Computed values

[ωB97X-D3(BJ)] gaseous Te(NEtMe)2, name: bis(ethylmethylamido)tellurium: Hirshfeld charge on the Te atom = 0.22 e, Hirshfeld charge on each ethylmethylamido ligand = -0.11 e